lithium barium bromide (LiBaBr3) (space group Ama2) was studied in r²SCAN, where its least principal strain coefficient in a field along the polar axis equals -9.2 pC/N, its largest coupling of a shear thickness vibration equals 8.8 %, its largest transverse coefficient e31,f of a clamped film equals 0.31 C/m² and its largest harvesting figure e31,f²/ε equals 1.1 GPa. Within r²SCAN, barium platinum telluride (Ba2PtTe) (space group Fm-3m) is found to have a volume of 33.3 Å³ per atom. Within anisotropic Eliashberg theory in PBEsol, the Sc-Cu-Al compound Sc2CuAl3 (space group R-3m) is found to have a superconducting temperature by anisotropic Eliashberg theory of 0.0 K. Within PBEsol, copper indium selenide (Cu3InSe4) (space group I-42m) is found to have a magnetic moment of 0.00 μB per atom. KPdH4 (space group Cmmm) was studied in r2SCAN+rVV10, where its density equals 3.63 g/cm³, its energy above competing phases equals 107 meV/atom, its cohesive energy equals 2.59 eV/atom and its states at Fermi level equals 0.06 per eV per atom. rutile (titania) was studied in HSE06, where its theoretical band gap equals 3.38 eV. Measurements on it find a band gap of 3.0 eV (rutile). Within r2SCAN+rVV10, Ca4SbBr5 (space group C2/m) is found to have a magnetic moment of 0.00 μB per atom. Within r2SCAN+rVV10, Ba3AsN (space group P63/mmc) is found to have a density of 5.58 g/cm³, an energy above competing phases of -62 meV/atom and a cohesive energy of 3.98 eV/atom. the Li-Ca-Tl compound Li2CaTl (space group Fm-3m) was studied in r²SCAN, where its volume equals 21.8 Å³ per atom. NbOsB (space group P-62m) was studied in r²SCAN, where its density equals 13.09 g/cm³, its energy above competing phases equals 79 meV/atom, its cohesive energy equals 7.43 eV/atom and its states at Fermi level equals 0.54 per eV per atom. Tl2SeO3 (thallium(I) selenite) (space group Cm) was studied in r2SCAN+rVV10, where its formation energy equals -0.93 eV per atom. Mn3Ge2Te5 (space group P-3m1) was studied in r2SCAN+rVV10, where its formation energy equals -0.33 eV per atom.